First-principles data

DFT-LDA predicts that the (0001) surface of 4H-Ge in No. 194 (13.2 Å film, hydrogen-capped) has an ionization potential of 4.43 eV.

GGA-PBEsol predicts that the (100) surface of Sr2ScVO6 in No. 87 (11.1 Å film) has an electron affinity of 4.41 eV.